Calculated properties

[MEAM (force field)] Co7Al in Fm-3m, no. 225, +0.75% uniaxial strain parallel to [001]: minimum optical phonon frequency ω_min at the Γ point (imaginary modes negative) = -57.80 cm⁻¹